[DFT (PBEsol)] InGaZnO₄ (amorphous, surface OH: 6.9 nm⁻²), band of the O-H stretch of OH bonded to Al and In (one mode per cell) at the reacting site after the step O-H* + AlMe3 → O-AlMe2* + CH4, A_cell = 1.2 nm² (remark: not checked against measurements; one small patch, and a learned potential made the glass; the product may have lower forms; rough, from few k-points): in-plane IR intensity per cell (x + y) = 21 km/mol
[RPBE] VC (space group Fm-3m), in tension along [100], other stresses relaxed (remark: not checked against measurements; in r2SCAN an instability sets in before the peak): engineering strain at the peak of the tensile stress–strain curve = 17.5 %
[LDA on r2SCAN+rVV10 geometries] free-standing GeO₂(110) thin film (rutile, P42/mnm, 6 cation layers), 2×1 cell, bare, 2 Y on Ge sites and 1 O vacancy per 36 Å² cell, dopants in the outermost cation layer (remark: not checked against measurements): solution energy (taking up bixbyite Y2O3 and giving off rutile GeO2) = -0.036 eV per Y, E_vac offset change vs. undoped film (dopant-side face − far face) = -0.54 eV
[harmonic transition-state theory on RPBE//rev-vdW-DF2] Si₂Cl₆(ads) → SiCl₂SiCl₃(ads) + Cl(ads) on Si-terminated tetragonal MoSi₂(112), N(CH₃)₂-precovered at 3.2 nm⁻², lateral cell area: 1.24 nm² (remark: the barrier may be too low, as DFT didn't follow the whole path; may be too fast, as any rise to the separated fragments isn't counted; the reactant is unbound in this method, so this means little): log10 k_fwd (s⁻¹) at 200 °C = 2.6, log10 k_fwd (s⁻¹) at 300 °C = 4.5, log10 k_fwd (s⁻¹) at 400 °C = 5.8
[rev-vdW-DF2//r2SCAN+rVV10] hydrogen-covered GaN(000-1), reaction InCH3(g) → InCH3* (adsorption of a growth species), H on 3 of every 4 surface atoms, 1.05 nm² slab cell (remark: not checked against measurements): adsorption energy E(surface + adsorbate) − E(surface) − E(free adsorbate) = -1.07 eV
[r2SCAN+rVV10//rev-vdW-DF2] reaction Ru(chd)(CO)3* + O* → Ru(chd)(CO)2* + CO2* on Ru(10-15), chd: 1,3-cyclohexadiene (remark: this method puts whole depositions too far uphill): energy of reaction with all species adsorbed separately = -0.51 eV
[PBEsol at r2SCAN's lattice] hafnium oxide (space group Pca2₁, orthorhombic), N on the O site next to Si on the Hf site, charge -1, at a 4-fold site of O, C1 symmetry, local vibrational mode: the highest of 3 (remark: its lab check passed, but had no case like this; the structure may be metastable in r2SCAN): ω_harm = 850 1/cm
[HSE06 on r2SCAN geometries] amorphous oxide with a metal composition of In:Ga:Zn = 1:3:6, O atom (bonded to 2 In and 2 Zn; 3.15 Å from the defect) at interstitial H (charge +1; as a hydroxyl; nearest metals Zn at 2.3 Å, Ga at 2.5 Å, Ga at 2.6 Å, Zn at 2.7 Å and Ga at 3.1 Å) (remark: such values missed their lab check; a learned potential made the glass): ¹⁷O NMR quadrupolar coupling parameter C_Q = 2.39 MHz
[RPBE ΔSCF on r2SCAN+rVV10 geometries] clean Mo(110) surface, Ta atom (bonded to 4 N, and to Mo of the surface) of intact adsorbed Ta(NtBu)(NEt2)3, surface coverage 0.65 nm⁻² (remark: not checked against measurements; less sure for a transition metal in a compound): core-level Ta 4f7/2 binding-energy shift (relative to Ta bonded to 4 N in gaseous Ta(NtBu)(NEt2)3, after adding the adsorbate-free surface's work function) = -0.79 eV
[PBEsol on HSE06 geometries] wurtzite aluminum nitride (space group P6₃mc, hexagonal), Y on the Al site next to an Al vacancy defect, charge -1, spin 1, about Cs symmetry, nucleus: Al with 4 N at 1.78 to 1.92 Å, 3.14 Å from the atom with the most spin, mean of 2 alike: e²qQ/h of ²⁷Al = -6.28 MHz, ∫(ρ↑ − ρ↓) dV over the atom's Voronoi cell = 0.003 electrons
[hybrid DFT (HSE06)] beta-gallium oxide, Zn on the Ga site next to Zn on the Ga site, charge -1, spin 1/2, on the Ga site with 4 O at a mean 1.84 Å and the Ga site with 4 O at a mean 1.84 Å, about Cs symmetry, nucleus: Ga with 4 O at 1.83 to 1.87 Å, 3.55 Å from the atom with the most spin, mean of 2 alike: e²qQ/h for ⁶⁹Ga = 14.7 MHz, quadrupole asymmetry parameter = 0.50, ∫(ρ↑ − ρ↓) dV over the atom's Voronoi cell = -0.001 electrons
[DD-PBE0 on HSE06 geometries] α-quartz silica (space group P3₂21, trigonal), B on the Si site next to an interstitial Na atom, charge +1, spin 1/2, about C1 symmetry, nucleus: Na with 6 O at 2.20 to 2.62 Å, part of the defect, 2.26 Å from the atom with the most spin (remark: not fully relaxed; the isotropic part lacks core polarization): isotropic hyperfine constant A_iso of ²³Na = -4.90 MHz, anisotropic ²³Na hyperfine constant b (A∥ = a + 2b) = 0.97 MHz
[r2SCAN on r2SCAN+rVV10 geometries] hydroxylated anatase TiO₂(001) surface (4.7 terminal OH/nm²), C atom (in C11H19O2Ti; bonded to 3 H and C; 2.1 Å above the adsorbate-free surface's top heavy atom; one of 2 alike) of the adsorbed product of the step O-Ti(C5Me5)(OMe)2* + H2O → O-Ti(C5Me5)(OH)(OMe)* + MeOH (earlier: Ti(C5Me5)(OMe)3 binds at O-H and loses OMe as MeOH), surface coverage 0.78 nm⁻² (remark: the real surface's full reconstruction is left out; the product may have lower forms): Bader effective charge of carbon in the ground state = 0.02 e, final-state Bader charge of C, including the core-hole charge = -1.11 e, screening electrons gained by the adsorbate with the core hole (Bader count, which overstates charge transfer) = 0.12
[a mean-field microkinetic model on optB88-vdW//rev-vdW-DF2 (worse than guessing on published processes)] thermal ALD of rhodium on Rh(111) with RhCp(CO)2 as the precursor and H₂O as the co-reactant, doses: 10 Pa for 2 s then 100 Pa for 10 s, with 5 s purges (remark: this model missed its lab check; the model has no sink for the precursor's carbon, so any that stays limits growth; self-limited growth, with solid C favoured; the cycles swing, perhaps falsely, and their mean is taken): net GPC (Rh, 400 °C) = 1.6 atoms/nm²
[hybrid DFT (HSE06)] β-silicon nitride, Hf on the Si site next to O on the N site, charge 0, spin 1/2, on the N site with 3 Si at a mean 1.73 Å, about Cs symmetry, nucleus: Si with 1 O at 1.70 Å and 3 N at 1.70 to 1.71 Å, 3.29 Å from the atom with the most spin (remark: this charge is never the stable one; the isotropic part lacks core polarization): smallest-magnitude principal value of the ²⁹Si hyperfine tensor = -9.49 MHz, ²⁹Si principal hyperfine coupling constant (intermediate in magnitude) = -9.73 MHz, largest-magnitude principal value of the ²⁹Si hyperfine tensor = -12.4 MHz
[r2SCAN+rVV10] free-standing (001) slab of polar orthorhombic (Pca21) Hf₀.₅Zr₀.₅O₂ with 4 cation layers, c as the polar axis, Hf layers alternating with Zr layers, each surface carrying 2 adsorbed H₂O per 26 Å² (remark: not checked against measurements; includes the effect of the field from its faces' net charge; it may have no barrier to the lower form; only metastable): excess normal force per unit width per face along the 5.04 Å cell edge (positive in tension) = -2.53 N/m, excess in-plane normal force per unit width per face perpendicular to the 5.04 Å cell edge (positive in tension) = -2.25 N/m, abs. excess shear stress (per face, along the 5.04 Å cell axis) = 0.04 N/m
[HSE06 on r2SCAN geometries] non-crystalline Ga-Zn oxide of metal composition Ga:Zn = 1:5, nearest metal to an H on metal at an O vacancy holding one H (charge -1; with two electrons trapped on metals) (remark: such values missed their lab check; a learned potential made the glass; some sites may ionize in a larger cell; some sites aren't minima in HSE06; most sites are probably less stable than at charge +1): average magnitude of C_Q(⁶⁷Zn) over 19 such Zn sites = 19.8 MHz, minimum absolute nuclear quadrupole coupling constant C_Q of zinc-67 among 19 sites where that atom is zinc = 10.8 MHz, unsigned ⁶⁷Zn QCC (C_Q), max. over 19 Zn sites = 39.5 MHz, spread (1 s.d.) in the absolute value of the nuclear quadrupole coupling constant C_Q of ⁶⁷Zn among 19 sites where the atom is zinc = 6.9 MHz, average of abs(C_Q) for zinc-67 over the 4 sites where it is bound to 2 O and 1 H = 16.1 MHz, average of abs(C_Q) for zinc-67 over the 14 sites where it is bound to 3 O and 1 H = 19.5 MHz
[r2SCAN (VASP)] silicon (space group Fd-3m, cubic), interstitial gold at an intrinsic stacking fault on the (111) plane, +1 charge state, referenced to its preferred site in the bulk (remark: not checked against measurements): site energy at 0.0 Å from the fault center with 6 Si neighbors = -0.310 eV, site energy at 1.6 Å from the fault center with 6 Si neighbors (lower of 2 distinct values) = -0.038 eV, site energy ΔE for 6-fold Si coordination, 1.6 Å from the central plane of the planar defect (upper of 2 distinct values) = 0.042 eV, site energy at 3.0 Å from the fault center with 6 Si neighbors = -0.138 eV, site energy at 4.4 Å from the fault center with 10 Si neighbors = 0.152 eV, site energy at 4.7 Å from the fault center with 6 Si neighbors = -0.020 eV
[DFT (r2SCAN)] ZrC (space group Fm-3m), in shear on (110) along [1-10], other stresses relaxed: Cauchy shear stress at 1.4% shear strain = 2.52 GPa, Cauchy shear stress at 3.5% shear strain = 6.26 GPa, Cauchy shear stress at 7% shear strain = 12.2 GPa, Cauchy shear stress at 10.5% shear strain = 17.6 GPa
[DD-PBE0 on HSE06 geometries] corundum (alumina), interstitial Co atom, charge 0, spin 1/2, about C1 symmetry, nucleus: O with 4 Al at 1.82 to 2.22 Å and 1 Co at 1.97 Å, 1.97 Å from the atom with the most spin (remark: this charge is never the stable one): a_iso(¹⁷O) = 3.37 MHz, ¹⁷O anisotropic hfi parameter (A∥ − a)/2 = -4.49 MHz, eQV_zz/h at the ¹⁷O nucleus = 0.93 MHz, ∫(ρ↑ − ρ↓) dV over the atom's Voronoi cell = 0.002 electrons
[B3LYP-D4/C-PCM] the intermediate in the aqueous cleavage of the Al-N bond of Al(NH2)2(NH3)-NHAl(NH2)2(NH3) (a cluster model of AlN) by HF, 3 further explicit waters, etchant at 1 mol/L, a path on which the metal first binds the new group; at this point: with the bond whole and a new group other than water on the metal: Al–N_LG distance (LG: leaving group) = 2.024 Å
[PW6B95-D3(BJ)//ωB97X-D3(BJ)] product complex formed when Zr(N(CH₃)₂)4 is protonolyzed by CH₃OH in the gas phase to Zr(N(CH₃)₂)3(CH₃O) and HN(CH₃)₂, in the singlet electronic state (remark: not checked against measurements): H_rel (298 K, separated reactants as zero) = -130.3 kJ/mol
[HSE06 on r2SCAN geometries] aluminum antimonide (space group F-43m, cubic), substitutional Ga on the Al site at the Sb-core 90° Shockley partial, Burgers vector 1/6⟨112⟩, line along ⟨110⟩, glide plane (111), core structure: glide set, with the double-period reconstruction, one defect per 17.5 Å of line (remark: the same calculation in r2SCAN missed its lab check in Si): binding energy to the dislocation (positive = attractive) at a Fermi level 0.31 eV above the VBM = 0.03 eV, binding energy to the dislocation (positive = attractive) at a Fermi level 1.01 eV above the VBM = 0.24 eV
[HSE06 on r2SCAN geometries] amorphous Ga-Zn oxide (Ga:Zn = 1:2), O atom (bonded to 1 Ga and 3 Zn at 1.84 to 2.08 Å), defect-free, quenched sample 3 (remark: such values missed their lab check; a learned potential made the glass): ¹⁷O NMR quadrupolar coupling parameter C_Q = -3.49 MHz
[r2SCAN+rVV10] hydroxylated m-ZrO₂(-111) slab carrying 4.5 bridging OH groups per square nanometre, reaction O-H* + ZnEt2 → O-ZnEt* + C2H6 (first ligand exchange), lateral cell size 1.33 nm²: ZPE contribution to Ea (from the adsorbed state) = 0.00 eV, ΔZPE (separated reactants → transition state) = -0.02 eV, ΔE_ZPE of reaction, separated products minus separated reactants = 0.00 eV
[r2SCAN+rVV10] periodic bulk crystal of GaF₃ (space group R-3c), etch reaction GaF3(s) + en(g) → GaF3(en)(g) (en = ethylenediamine): overall reaction energy per removed atom = 0.76 eV
[DD-RSH-CAM] InAlP2 (space group P-4m2), Cu on In's site (remark: this charge state isn't settled): nearest-neighbor Cu-P distance (charge state 0) = 2.37 Å, displacement of Cu from the lattice site in charge state 0 = 0.08 Å, nearest-neighbor Cu-P distance (charge state -1) = 2.39 Å, displacement of Cu from the lattice site in charge state -1 = 0.03 Å, nearest-neighbor Cu-P distance (charge state -2) = 2.38 Å, displacement of Cu from the lattice site in charge state -2 = 0.01 Å
[PBEsol on r2SCAN geometries] HfC (space group Fm-3m), La migration by the vacancy mechanism, on Hf's site, paired with a vacancy of Hf (remark: the same calculation in r2SCAN missed its lab check; an upper bound; a lower path may be missing): activation energy for diffusion with a frozen-in vacancy concentration = 2.14 eV
[optB88-vdW//rev-vdW-DF2] SiH₄ on Ni/Si-terminated NiSi(111) with 1.7 preadsorbed CH₂CHCH₂ per nm², lateral cell area: 1.16 nm² (remark: the same calculation in rev-vdW-DF2 missed its lab check on clean surfaces; it may split as it lands; it binds differently on the clean surface): E_ads − E_ads(clean surface), positive if weaker = 0.10 eV
[r2SCAN-D4/SMD//B3LYP-D4] neutral aqueous hydrolysis of Zn(OH)(H₂O)₂–SH (a cluster mimicking ZnS) at the Zn–S bond, pure-water hydrolysis, 3 explicit water molecules added (remark: this method missed its lab check; the metal has fewer neighbors than in many solids, so may react far more easily than its film; the metal may hold too few waters; ωB97M-V's barriers on metals are below measured ones): Gibbs free energy barrier at 25 °C (largest rise from the reactants or any preceding minimum) = 63.7 kJ/mol, log10 of the per-bond transition state theory rate in s⁻¹ at 25 °C in pure H2O = 1.6
[PBE0-D3(BJ)//ωB97X-D3(BJ) (ωB97X-V for some structures)] metathesis reaction ReCl₅ + SiH₂I₂ → ReCl₄I + SiH₂ClI in the gas phase (remark: not checked against measurements; strong spin-orbit coupling is left out): activation enthalpy at 298 K relative to the separated reactants on the triplet surface = 41.0 kJ/mol
[DFT (r2SCAN)] non-crystalline In-Zn oxide of metal composition In:Zn = 1:2, O atom (of a hydroxyl; neighbours Zn at 1.98 Å (which has 4 O), Zn at 2.07 Å (4 O), Zn at 2.08 Å (4 O); H at 1.003 Å; 1.0 Å from the defect) at interstitial H (charge -1; as a hydroxyl; nearest metals Zn at 2.2 Å, Zn at 2.4 Å, Zn at 2.5 Å, Zn at 2.5 Å and Zn at 2.6 Å) (remark: such values missed their lab check; a learned potential made the glass; it may ionize in a larger cell; metals trap two of the electrons, and in HSE06 such forms are almost never as stable as charge +1; includes a lasting rearrangement of the glass): ¹⁷O NMR quadrupolar coupling parameter C_Q = -3.67 MHz, η (EFG) = 0.16